Calculations on vanadium replacing Si complexed with Cl replacing C in 4H-SiC (on the quasi-cubic site of C and the quasi-cubic site of Si, net spin 3 μB at charge +1 and 2 μB at charge 0) with HISS (remark: the spin is unsure; this method missed its lab check) yield a transition level above valence band (+1/0) of 3.09 eV and a transition level below conduction band (+1/0) of 0.59 eV. With r2SCAN, we obtain for Y on Zr's site in HfZrO4 (Pc) (net spin 1 μB at charge 0 and 0 μB at charge -1) (remark: the same atoms are lower as another defect; the host itself traps this carrier about as well; this method missed its lab check) a transition level above valence band (0/-1) of 0.03 eV and a transition level below conduction band (0/-1) of 4.44 eV. Calculations on Ir replacing In in ordered In0.5Al0.5P (P-4m2) with r2SCAN with HSE06 band edges (remark: spin-orbit coupling matters here, and is left out; less sure for a partly filled d or f shell; a charge may not be stable) yield a transition level above valence band (+2/+1) of 0.29 eV, a transition level below conduction band (+2/+1) of 1.97 eV, a transition level above valence band (-1/-2) of 2.00 eV and a transition level below conduction band (-1/-2) of 0.27 eV. Calculations on a substitutional Te atom complexed with a substitutional S atom in diamond cubic Si (most stable geometry for each charge state) with r2SCAN yield a transition level above valence band (+2/+1) of 0.46 eV, a pressure coefficient of the transition level's height above the valence band (+2/+1) of -9 meV/GPa and a pressure coefficient of the transition level's depth below the conduction band (+2/+1) of -9 meV/GPa. Measurements on GaAs (F-43m) find a defect level below the conduction band of 0.806 eV (for Mo, acceptor, substitutional, Ga site uncertain, luminescence). Calculations on Mo replacing Ga in ZB GaAs (total magnetic moment 1 μB for q = 0 and 0 μB for q = -1) with DD-r2SCAN (remark: the spin is unsure) yield a transition level above valence band (0/-1) of 1.25 eV and a transition level below conduction band (0/-1) of 0.09 eV. With DD-RSH-CAM, we obtain for interstitial O in ordered AlSb0.5As0.5 (P-4m2) (chemically ordered alloy) (remark: not converged with the cell's size; a lower state may be missing; spin-orbit coupling matters here, and is left out; this method missed its lab check) a transition level above valence band (0/-1) of 0.43 eV and a transition level below conduction band (0/-1) of 1.00 eV. With HSE06 on r2SCAN geometries, we obtain for an extra Sn atom in hydrogenated amorphous carbon (a-C:H) with 36% H (mean over cells' lowest sites) (remark: not checked against measurements; the glass is a bond-switching model; charge or spin leaves the guest in some cells; inside a band) a transition level above valence band (+2/+1) of -0.86 eV. With r2SCAN with HSE06 band edges, we obtain for interstitial Cr in trigonal YOF (remark: a lower state may be missing; less sure for a partly filled d or f shell; the host's gap may be too narrow) a transition level above valence band (+2/+1) of 4.34 eV, a transition level below conduction band (+2/+1) of 2.30 eV, a transition level above valence band (+1/0) of 5.58 eV and a transition level below conduction band (+1/0) of 1.05 eV.